Computed values

| Crystal | Symmetry | Method | Result |
|---|---|---|---|
| orthorhombic Li5AlTe4 | Pmmn | optB86b-vdW | magnetic moment 0.00 μ_B/atom |
| Ba2Ta2O7 | Cmcm | HSE06 | average volume per atom 14.8 Å3/atom |